Simulation summary

gaseous Rh(C4H6)⁻, singlet, anion of: (butadiene)rhodium by ωB97X-D3(BJ) (remark: a ground state's spin is unsure) -> ZPVE 2.289 eV
gaseous SnH2(vinyl), name: dihydrido(vinyl)tin by ωB97X-D3(BJ) -> ZPVE 1.481 eV, ω_min (harmonic) 125 cm⁻¹, highest harmonic vibrational frequency 3213 cm⁻¹